First-principles data

We ran PBEsol on a (0001) film of Ni2In3 (about 11 Å thick, with Ag for the outermost In) and found that its E_vac − E_F is 4.06 eV.

When a (101) slab of CuO (copper monoxide) in P4_2/mmc (5.1 Å film) is calculated with LDA, the E_vac − E_F is 6.05 eV. Experimentally, CuO (C2/c) has a work function of 5.34 eV (photoelectric threshold of semiconductor, surface possibly not fully clean).

When the (11-20) surface of Si3C2Ge in P3m1 (6.5 Å film) is calculated with PBEsol, the E_vac − E_F is 4.59 eV.

When the B19 MoIr(001) surface (14.4 Å film) is calculated with PBEsol, the E_vac − E_F is 5.11 eV.